DFT results

Calculations on a Se_{O} center in α-quartz silicon dioxide (space group P3221) (net spin moment: 2 μB for charge +2, 1 μB for charge +1, metastable defect configuration for charge +2) with DD-r2SCAN (remark: one vibration describes it poorly; such values missed their lab check) yield an electron–phonon coupling strength (Huang–Rhys factor) in charge state +2, from the geometry of charge state +1 of 46, a 1D effective phonon energy ħΩ, charge +2, +2/+1 CCD of 54 meV, an electron–phonon coupling strength (Huang–Rhys factor) in charge state +1, from the geometry of charge state +2 of 44 and a 1D effective phonon energy ħΩ, charge +1, +2/+1 CCD of 34 meV.